According to DFT (r2SCAN), Sc4CaB4ON2 (space group P3m1, no. 156) has a heat of formation of -1.66 eV/atom.

According to r2SCANh, Bi2O3 (space group C2/m) has a heat of formation of -1.14 eV/atom. Experiment gives Bi2O3 (P21/c) a formation enthalpy of -138 kcal/mol, or -1.2 eV/atom (298 K).

At the DFT (r2SCAN) level, CuAu-ordered Ga0.5Al0.5N shows an average volume per atom of 10.9 A^3/atom.

At the DFT (r2SCAN) level, the (11-20) surface of LiGa7N7H (space group P3m1) shows a surface energy per unit area of 1.70 J/m².

At the DFT (r2SCAN) level, WB2 (tungsten diboride) (space group R-3m, no. 166) (remark: with spin-orbit coupling) shows an E_hull (compound itself excluded from the hull) of 40 meV atom⁻¹.

According to r2SCAN+U, MgNiO2 (space group P4/mmm) has a shear modulus G of 124 GPa and a Young modulus of 305 GPa.

According to hybrid DFT (HSE06), ThBi2O4F2 (space group Cmcm, no. 63) has a net magnetic moment μ of 0.00 μ_B/atom.

At the DFT (r2SCAN) level, the (110) surface of LiHf3N4 (space group Pm-3m) shows an electron work function of 2.80 eV.

At the Boltzmann equation in r2SCAN level, BN (boron nitride) (space group F-43m, no. 216) (temperature: 620, grain: 20) shows an isotropic average of the lattice thermal conductivity tensor at 620 K (Boltzmann transport, r2SCAN meta-GGA) of 417.34 W/(m·K), a smallest eigenvalue of the κ_L tensor at 620 K (r2SCAN-BTE) of 417.34 W/(m·K), a max/min LTC anisotropy at 620 K (DFT-r2SCAN + BTE) of 1.00, a r2SCAN BTE mode-averaged phonon linewidth normalized by frequency at 620 K of 0.20 %, a relative coherence contribution to the lattice thermal conductivity at 620 K (BTE, r2SCAN) of 0.00 % and a r2SCAN-BTE mean phonon thermal conductivity κ_ph at 620 K with 20 nm grains of 97.17 W/(m·K).

At the DFT (r2SCAN) level, the (11-26) surface plane of Mo4Nb3 (space group R-3m, no. 166) shows a surface energy per unit area of 3.19 J/m².

At the r2SCAN+DMFT at 600 K with a fixed double counting, paramagnetic, with an assumed rate for phonons level, Co2P (dicobalt phosphide) (space group Pnma, no. 62) (remark: with mostly assumed scattering) shows a dc resistivity ρ at T = 600 K (DMFT) of 116 μΩ·cm and a DMFT Seebeck coefficient at 600 K of -37 μV K⁻¹.

At the hybrid DFT (HSE06) level, LaBiO2Te (space group Cmcm) shows a calculated lowest direct bandgap of 1.91 eV.

According to DFT (r2SCAN), the (001) surface plane of ordered ScGa0.5Al0.5 (space group Amm2, no. 38) has a surface energy per unit area of 1.15 J/m².

At the Boltzmann equation in PET-MAD, on a structure that the potential relaxed and DFT didn't level, IrRu3Sb6As3Te3 (space group R3, no. 146) (temperature: 300, grain: 50) shows a relative coherence contribution to the lattice thermal conductivity at 300 K (BTE, machine-learned potential) of 1.00 %, a τ_4ph⁻¹/τ_tot⁻¹ for heat-carrying phonons at T = 300 K (machine-learned potential, Boltzmann equation) of 2.5 %, a phonon mean-free-path at a normalised accumulated thermal conductivity of 0.5 at 300 K (Peierls–Boltzmann equation, ML interatomic potential) of 169.1 nm, a 300 K lattice thermal conductivity (LTC) along a from the Peierls–Boltzmann equation using a machine-learned potential of 9.59 W/(m·K), a κ_L along b at 300 K (BTE, MLIP) of 9.59 W/(m·K) and a lattice thermal conductivity along [001] at 300 K obtained by solving the BTE with MLIP force constants of 10.26 W/(m·K).

At the hybrid DFT (HSE06) level, MoB2S4 (space group P3m1, no. 156) shows a calculated energy band gap of 1.90 eV.

According to DFT (r2SCAN), NiAcGe2Si (space group I4mm, no. 107) has a bulk modulus B_0 of 99 GPa.

According to DFT (r2SCAN), LiYF4 (lithium yttrium tetrafluoride) (space group I41/amd, no. 141) has a shear modulus G of 29 GPa and a Young modulus of 79 GPa. Measurements on LiYF4 (I41/a) find a shear modulus of 32 GPa. Measurements on LiYF4 (tetragonal, I41/a) find a Young's modulus of 75 GPa (single crystal, 300 K).

At the r2SCAN+U level, Hf3Cu4O8 (space group R-3m, no. 166) shows a bulk modulus B_0 of 128 GPa.

At the DFT (r2SCAN) level, GaZn2Cu3 (space group P-3m1, no. 164) shows a shear modulus G of 42 GPa and a Young modulus of 114 GPa.

According to DFT (r2SCAN), Zr3Si4Se (space group Pmmn) has a bulk modulus B_0 of 124 GPa.

According to r2SCAN+rVV10, Al5Mn6Si6 (space group I4mm, no. 107) has a max. atomic moment of 1.92 μB, a magnetization of 0.06 T and an E(lowest non-FM order) − E(FM) of 45 meV per magnetic atom.

According to DFT (r2SCAN), Nb3BiS6 (space group P6322, no. 182) has a shear modulus G of 50 GPa and a Young modulus of 125 GPa.

According to hybrid DFT (HSE06), ThBiLaO2 (space group I4mm, no. 107) has a calculated energy band gap of 0.90 eV.

According to r2SCAN+U, CrTaO4 (space group P2/m) has a ρ of 7.08 g/cc and an E_hull (compound itself excluded from the hull) of 88 meV atom⁻¹.

At the DFT (r2SCAN) level, Al2CuSi2As5 (space group P1, no. 1) shows a heat of formation of -0.31 eV/atom.

According to r2SCAN+rVV10, Bi28Sn11Sr28Rb4 (space group P23, no. 195) has an average volume per atom of 38.9 A^3/atom.

At the DFT (PBEsol) level, ZrPtSn (space group F-43m) shows a ρ of 10.58 g/cc and an E_hull (compound itself excluded from the hull) of -190 meV atom⁻¹.

At the DFT (r2SCAN) level, the (100) surface of Cs2TiMo3O12 (space group C2) shows a surface energy per unit area of 0.10 J/m².

According to DFT (r2SCAN), TiZr2Lu5N8 (space group R-3m, no. 166) has a net magnetic moment μ of 0.00 μ_B/atom.

At the DFT (r2SCAN) level, CaB3C3 (space group R32, no. 155) shows a bulk modulus B_0 of 129 GPa.

According to hybrid DFT (HSE06), CdBaTe2 (space group P21/c, no. 14) has a calculated energy band gap of 2.26 eV.

According to DFT (r2SCAN), Al3Fe3Mn2 (space group C2/m, no. 12) has a net magnetic moment μ of 1.54 μ_B/atom.